Ag2GeTe3 (Cmc21), at 300 K by r2SCAN+rVV10 => single-grain lattice thermal conductivity κl (a axis, 100 nm grain) 0.41 W m⁻¹ K⁻¹, lattice thermal conductivity κL of an individual 100 nm crystallite along the b axis 0.40 W m⁻¹ K⁻¹, intragranular κ_lat along the c axis (grain size 100 nm) 0.43 W m⁻¹ K⁻¹
Sr2GdBiO6 (strontium gadolinium bismuth oxide) (P21/c, No. 14), evaluated at temperature T = 600 K by DFT (r2SCAN) => median heat-carrier MFP 17 nm, median group velocity of heat-carrying phonons 2.7 km/s, median lifetime of heat-carrying phonons 5.2 ps
Au2O(SeO3)2 (Pba2, No. 32) by r2SCAN with spin–orbit coupling (remark: The undoped crystal's own electrons and holes change the coefficient by 10 μV/K or more up to 10¹⁸ per cm³ at 900 K, and the second set's often at heavier doping and lower temperature too. Those values hang on the gap, and on giving electrons and holes the same relaxation time. r2SCAN usually makes a gap too narrow. HSE06 gives these bands a gap of 3.03 eV; The holes are so heavy that they may hop rather than move in bands, which the calculation assumes) => Seebeck coefficient α at 900 K without doping -973 μV/K
rhombohedral double perovskite Sr2CrOsO6, evaluated at temperature T = 300 K by r2SCAN+U => single-grain lattice thermal conductivity κl (a axis, 100 nm grain) 3.2 W m⁻¹ K⁻¹, lattice thermal conductivity κL of an individual 100 nm crystallite along the b axis 3.2 W m⁻¹ K⁻¹, intragranular κ_lat along the c axis (grain size 100 nm) 3.5 W m⁻¹ K⁻¹